tantalum boride (Ta2B) (I4/mcm) / DFT-LDA / theoretical electronic band gap 0.00 eV; vs measured: band gap 0 eV (C16 (Al2Cu type), a metal, no gap)